First-principles data

When a (110)-oriented MgPtNiAl surface (space group F-43m, No. 216) (d_slab = 17.0 Å) is calculated with DFT-HSE06, the work function is 4.4 eV.